According to rev-vdW-DF2, the reaction Ru(chd)(CO)3* → Ru(CO)3* + chd* on Ru(10-15) (chd: 1,3-cyclohexadiene) (remark: this method missed its lab check; it probably has a faster way to split; DFT didn't follow the whole path) has a transition-state energy relative to the adsorbed reactant of 0.79 eV and a transition-state energy referenced to the vapour-phase reactant of -3.28 eV.
According to optB88-vdW//rev-vdW-DF2, the reaction MoCp(CO)(NO)* → MoCp(NO)* + CO* on Mo(321) (remark: the same calculation in rev-vdW-DF2 missed its lab check; the barrier may be far too high, as the path may not begin at the reactant's lowest pose; only an estimate, as no saddle converged) has a transition-state energy relative to the adsorbed reactant of 0.48 eV.